At the GGA-PBEsol level, a 4-atom Co cluster on bare RuAl(110) (unreacted with the surface) (remark: the same calculation in r2SCAN+rVV10 missed its lab check; a larger cell may hold a lower, longer shape) shows an energy of the heaped or upright form less the flat-lying form of 1.19 eV.
According to RPBE//rev-vdW-DF2, cyclic CH2CH2CH2CHCHCH adsorbed on the Rh(100) surface (remark: the same calculation in rev-vdW-DF2 missed its lab check) has a formation energy (against CH4(g) and H2(g)) of 6.03 eV.
At the r²SCAN level, the P-4m2 phase of GaAlAs2 with silicon substituted for 6.25% of its gallium atoms (6.8×10²⁰ dopants per cm³) (ordered alloy, neutral dopants in a periodic supercell, undoped r2SCAN lattice parameters, without SOC) (remark: not checked against measurements) shows a dopant scattering potential for electrons (rms matrix element times cell volume, between states 1.11 Å⁻¹ apart and 0.00 eV from the band edge) of 94 eV Å³.
According to rev-vdW-DF2, the band of the rock of CH3 bonded to two Zn (the higher in wavenumber of 2 such; one mode per cell) at the reacting site after the step AlMe2* → AlMe* + Me* (earlier: AlMe3 monomer dissociates at its bond to Me) on bare amorphous-InGaZnO4 surface (cell area 1.2 nm²) (remark: such values missed their lab check in r2SCAN+rVV10; one small patch, and a learned potential made the glass; the product may have lower forms) has a harmonic wavenumber of 679 cm-1.
At the PBEsol on HSE06 geometries level, the germanium–zirconium complex (GeAl–ZrAl) in wurtzite AlN (charge -1, spin 1/2, about Cs symmetry, nucleus: N with 3 Al at 1.86 to 1.90 Å and 1 Ge at 2.00 Å, 2.95 Å from the atom with the most spin) shows an isotropic ¹⁴N hyperfine coupling a of 0.25 MHz, an axial ¹⁴N hyperfine coupling b (A∥ = a + 2b) of 0.95 MHz, a quadrupole coupling eQVzz/h of ¹⁴N of 0.83 MHz and a net spin on the atom (in its Voronoi cell) of 0.027 electrons.
According to PBEsol ΔSCF on r²SCAN+rVV10 geometries, a surface O atom (bonded to 2 Hf, and to C of the adsorbate; 0.8 Å below the adsorbate-free surface's top heavy atom) beside intact adsorbed HCHO on hydroxylated monoclinic HfO2(-111), with 2.3 terminal OH and 2.3 bridging OH per nm² (coverage 0.76 per nm²) (remark: its lab check passed, but had no case like this; a bond of the surface opens) has a core-level O 1s binding energy (from the vacuum level of the adsorbate-free surface, calibrated to one measured line) of 536.62 eV and a core-level O 1s binding-energy shift (relative to the substrate's own line) of 1.27 eV.
At the HSE level, yttrium substituting for hafnium (YHf) in ordered Hf0.5Zr0.5O2 [Pc] (polar orthorhombic phase, Hf and Zr in alternate (001) planes, charge 0, spin 1/2, about C1 symmetry, nucleus: Y with 7 O at 2.15 to 2.43 Å, part of the defect, 4.66 Å from the atom with the most spin) (remark: a lower, rearranged state exists; the defect's images may have set the spin's place) shows a net spin on the atom (in its Voronoi cell) of 0.004 electrons, a net p spin on the atom (in its PAW sphere) of 0.005 electrons, a net d spin on the atom (in its PAW sphere) of 0.001 electrons and a net f spin on the atom (in its PAW sphere) of 0.002 electrons.
At the r²SCAN level, an O atom (bonded to 2 In and 1 Zn; 3.49 Å from the defect) at interstitial H (charge -1; as H on metal; nearest metals In at 1.8 Å, Zn at 2.0 Å, In at 2.6 Å, Ga at 3.0 Å and Ga at 3.2 Å) in a-In–Ga–Zn–O with cation ratio In:Ga:Zn = 4:1:1 (remark: not checked against measurements; a learned potential made the glass; usually not the lowest form at this charge; without the cell's charged background, about 0.2 eV higher per unit of positive charge; with the core hole its sign may differ) shows an initial-state O 1s binding-energy shift (relative to its element's mean in the defect-free film) of -0.11 eV and an initial-state O 1s binding-energy shift (relative to the same atom without the defect) of 0.25 eV.
At the PBEsol on HSE06 geometries level, the boron–germanium complex (BSi–GeSi) in 4H-SiC (4H polytype, charge 0, spin 1/2, on the hexagonal site of Si and the hexagonal site of Si, about C1 symmetry, nucleus: Si with 4 C at 1.86 to 1.89 Å, 1.86 Å from the atom with the most spin, the lower in isotropic coupling's size of 2 such) (remark: the isotropic part lacks core polarization) shows an isotropic ²⁹Si hyperfine coupling a of 16.8 MHz and an axial ²⁹Si hyperfine coupling b (A∥ = a + 2b) of 0.09 MHz.
At the HSE06 ΔSCF on r²SCAN+rVV10 geometries level, a C atom (bonded to 3 H and N; one of 2 alike) of intact adsorbed SiMe3(NMe2) on bare (111) surface of cubic bixbyite In2O3 (adsorption density 0.56 nm⁻²) (remark: its lab check passed, but had no case like this) shows a core-level C 1s binding energy (from the vacuum level of the adsorbate-free surface, calibrated to one measured line) of 291.47 eV.
At the r²SCAN+rVV10 level, iPrOH adsorbed on bare β-Si3N4(0001) (coverage 0.67 per nm², reacted: split into C3H7O (on Si) and H (on N), 1 O-H bond opened) (remark: not checked against measurements; the surface is metastable, as it has a lower form; other products may be lower) shows a reactive adsorption energy from the gas (negative if exothermic) of -4.01 eV.
At the RPBE ΔSCF on r²SCAN+rVV10 geometries level, a C atom (bonded to 3 H and C) of intact adsorbed Pt(MeCp)Me3 on bare cubic TaN(100), distorted (coverage 0.65 per nm²) (remark: its lab check passed, but had no case like this; the thin slab distorts; the surface is metastable, as it has a lower form; partly dissociated, with a bond stretched by over 18%; the slab is probably too thin, so it may be 0.4 eV off; the hole is probably overscreened in this small cell) shows a core-level C 1s binding energy (from the Fermi level, calibrated to one measured line) of 285.80 eV.
At the r²SCAN+rVV10//rev-vdW-DF2 level, the reaction CHCOH* → CCOH* + H* on Ir(100) (remark: the same calculation in rev-vdW-DF2 missed its lab check) shows an activation barrier from the adsorbed reactant of 1.11 eV and an energy of the transition state relative to the gas-phase reactant of -3.65 eV.
At the PBEsol on HSE06 geometries level, Os on Zr's site in monoclinic ZrO2 [P21/c] (charge +2, spin 1, about C1 symmetry, nucleus: O with 1 Os at 1.93 Å and 2 Zr at 2.19 to 2.21 Å, 1.93 Å from the atom with the most spin) shows an isotropic ¹⁷O hyperfine coupling a of -2.48 MHz, an axial ¹⁷O hyperfine coupling b (A∥ = a + 2b) of -9.90 MHz, a quadrupole coupling eQVzz/h of ¹⁷O of -5.41 MHz and a net spin on the atom (in its Voronoi cell) of 0.196 electrons.
At the r²SCAN level, a Zn atom (bonded to 4 O; 3.96 Å from the defect) at interstitial H (charge -1; as H on metal; nearest metals Ga at 1.6 Å, Zn at 2.2 Å, Ga at 2.5 Å, Zn at 2.9 Å and Zn at 3.0 Å) in amorphous gallium-zinc oxide (1:1 Ga:Zn) (remark: such values missed their lab check; a learned potential made the glass; usually not the lowest form at this charge) shows a quadrupole coupling C_Q of ⁶⁷Zn of -14.0 MHz and a field-gradient asymmetry η of 0.45.
According to LAK on r²SCAN geometries, an In atom (bonded to 5 O; 3.93 Å from the defect) at an O vacancy with one H 2.1 Å away (charge -1; as H on metal; the missing O was bonded to 3 In and 1 Zn; the metals nearest to the vacant site are Zn at 1.7 Å, In at 1.7 Å, In at 2.1 Å, In at 2.6 Å and Zn at 3.6 Å) in a-In–Ga–Zn–O with cation ratio In:Ga:Zn = 2:1:2 (remark: such values missed their lab check, which had only other elements; a learned potential made the glass; it may ionize in a larger cell; metals trap two of the electrons, and in HSE06 such forms are almost never as stable as charge +1) has a quadrupole coupling C_Q of ¹¹⁵In of 150 MHz.
At the HSE level, Ta on Ga's site in wurtzite GaN [P63mc] (charge +1, spin 1/2, about Cs symmetry, nucleus: Ga with 4 N at 1.93 to 1.97 Å, 3.19 Å from the atom with the most spin) (remark: the isotropic part lacks core polarization) shows a principal ⁶⁹Ga hyperfine value (smallest in size) of 168 MHz, a principal ⁶⁹Ga hyperfine value (middle in size) of 168 MHz and a principal ⁶⁹Ga hyperfine value (largest in size) of 182 MHz.
According to LC-ωPBE-D3(BJ)/SMD//B3LYP-D4 with no outer waters, aqueous [AsO2(C2O4)(OH)]²⁻ + 2 H⁺ + 2 e⁻ → [AsO(C2O4)(OH)]²⁻ + H2O (ligand, in any protonation state: oxalate) (remark: the same calculation in ωB97M-V/SMD missed its lab check; the method's mean absolute error on like measurements is 0.44 V) has a standard reduction potential vs SHE of 0.40 V.
According to LDA, polar orthorhombic (Pca21) ZrO2 with In on 6.25% of the cation sites and compensating vacancies on 1.56% of the O sites ((001) film at +2% biaxial strain, one quasi-random Zr30In2O63 cell, lowest unconstrained path found for polarization reversal in 32 formula units) (remark: not checked against measurements; the path passes a structure below both polar states; the saddle is unconfirmed) has a switching barrier of 15.5 meV per formula unit.
At the RPBE ΔSCF on r²SCAN+rVV10 geometries level, a C atom (in C10H10Hf; bonded to H and 2 C, and to 2 W of the surface; one of 2 alike) of reacted HfCp2Me2 (split into C10H10Hf (on W) and 2 × CH3 (on W)) on clean W(110) surface (adsorption density 0.88 nm⁻²) (remark: not checked against measurements; other products may be lower) shows a core-level C 1s binding-energy shift (relative to C bonded to H, 2 C and Hf in gaseous HfCp2Me2, after adding the adsorbate-free surface's work function) of -0.82 eV.
At the HSE06 on r²SCAN geometries level, the recoil ejection of SiF from the surface of Si0.5Ge0.5(100)-2×1:H (one per dimer atom) after H→F exchange at 0.8 per nm² (kick away from the surface along its normal, on SiF as a whole, 2 Si-Si and 1 Si-Ge anchoring bonds, Si 1.57 Å below the topmost atom, 1.22 nm² cell, 0 K) (remark: not checked against measurements) shows a frozen-atom removal energy (to take neutral SiF far away with every atom frozen) of 6.32 eV.
At the HSE level, interstitial-type F defect near the boundary of non-crystalline HfO2 on non-crystalline In3GaZn2O8 (site in a-HfO2 at 0.6 Å from interface no. 2, coordinated by 1 Hf in the +1 state and by 2 Hf in the -1 state) (remark: one site in one model; includes a wider rearrangement of the stack; involves a charge at which the stack's own anions bond to each other; not converged with the cell's size; this method missed its lab check; includes rebonding) shows a mass-weighted displacement ΔQ between the charge states (+1/-1) of 17.9 amu^½ Å.
At the r²SCAN level, the magnesium–sodium complex (Mg_Si–Na_i) in low quartz (SiO2) (charge state -1) shows a Bader charge of O (one atom 3.0 Å from the defect's centre) of -1.64 e, a Bader charge of Si (one atom 3.0 Å from the defect's centre) of 3.24 e, a Bader charge of O (one atom 3.1 Å from the defect's centre) of -1.60 e, a Bader charge of O (one atom 3.5 Å from the defect's centre) of -1.64 e, a Bader charge of O (one atom 3.7 Å from the defect's centre) of -1.64 e and a Bader charge of Si (one atom 3.7 Å from the defect's centre) of 3.25 e.
At the DD-r²SCAN level, the germanium–vacancy complex (GeAl–VO) in alpha-Al2O3 (total spin moment of 1 μB in the 0 charge state and 0 μB in the -1 charge state) (remark: such barriers missed their lab check, and real ones can be far lower) shows a classical capture barrier from the configuration-coordinate curves (electron capture at charge 0) of 0.49 eV and a Marcus capture barrier (electron capture at charge 0) of 0.41 eV.
At the binary-encounter-Bethe (BEB) theory on G0W0 levels//ωB97X-D3(BJ) level, gaseous RuMe2 (name: dimethylruthenium) (remark: not checked against measurements) shows a total electron-impact ionization cross section at 50 eV of 14.5 Å², a total electron-impact ionization cross section at 70 eV of 14.9 Å², a total electron-impact ionization cross section at 100 eV of 14.3 Å², a total electron-impact ionization cross section at 200 eV of 11.2 Å², a total electron-impact ionization cross section at 500 eV of 6.53 Å² and a total electron-impact ionization cross section at 1000 eV of 3.95 Å².
At the RPBE level, diffusion of the interstitial C along the Σ3 (112)[1-10] symmetric tilt grain boundary in L12 Al3Sc (remark: not checked against measurements) shows a segregation energy from the same defect in bulk Al3Sc (negative if bound) of -0.68 eV.
At the r²SCAN+rVV10 level, the W/o-HfO2/W stack in short circuit ((001)-oriented Pca2_1 film, (110)-oriented metal) (8 cation planes thick, bcc W strained to fit the film, abrupt single-domain model, polarization counted from cubic fluorite, with 1/2 H added for each outermost cation at its top interface, polarized away from the top interface, at the interface that the polarization points away from) (remark: not checked against measurements) shows a greatest height of the film's O beyond its outermost cations of 1.39 Å.
At the HSE06 at r²SCAN's lattice level, a vacancy of O next to interstitial H in rutile GeO2 [P42/mnm] (charge +1, C2v symmetry, local vibrational mode: the 3rd highest of 3) (remark: the H fills the vacancy) shows a harmonic wavenumber of 929 cm-1.
According to RPBE, Pd at the Cu(111)/N-terminated wurtzite AlN(000-1) coincidence interface (A = 0.72 nm² per solute, coincidence lattice of 13:9 surface meshes, azimuthal rotation 13.9°, AlN strained by -2.2% and -2.2%) (remark: the same calculation in r2SCAN missed its lab check; an idealized interface, with no sites tried inside the AlN; the cell's two interfaces act on each other across the thin layer; the fracture surfaces are metastable; the conductor would break within itself first; includes a transfer of charge that parted faces wouldn't have) has a Rice-Wang change in the work of separation per solute atom (negative if embrittling) (solute on the AlN fracture surface) of 0.49 eV.
According to ωB97M-V/SMD//B3LYP-D4, the HF-containing peracetic acid (aq) oxidation of the Ge-Si bond of Ge(SiH3)2(OH)-SiH3 (SiGe cluster model) (3 extra waters included explicitly, relative to the preassociated etchant at 1 M, single-step oxidation path) (remark: this method missed its lab check; the change with temperature is unreliable; ωB97M-V's barriers for Ge and SiGe are far above those from measured etch rates) has a Gibbs energy barrier at 80 °C (largest rise from the reactants or any minimum reached first, even off the path) of 82.9 kJ/mol and a log10 of the Eyring rate per bond in s⁻¹ (80 °C, 1 mol/L of preassociated etchant) of 0.6.
According to LAK on r²SCAN geometries, an In atom (bonded to 5 O at 2.08 to 2.32 Å) in amorphous In-Ga-Zn oxide (In:Ga:Zn = 1:2:1) (defect-free, quenched sample 5) (remark: such values missed their lab check, which had only other elements; a learned potential made the glass; the sign means little, as η is near 1) has a quadrupole coupling C_Q of ¹¹⁵In of -188 MHz.
At the r²SCAN level, Co on Au's site at the top of the slip by 1/6[11-2] on (111) in Au [Fm-3m] shows a Bader charge of Co (on the site nearest the fault plane) of 0.65 e, a distance from Co to its nearest atom (on the site nearest the fault plane) of 2.761 Å, a Bader charge of Co (far from the fault) of 0.65 e, a distance from Co to its nearest atom (far from the fault) of 2.862 Å and a relaxation volume (far from the fault) of -4.2 Å³.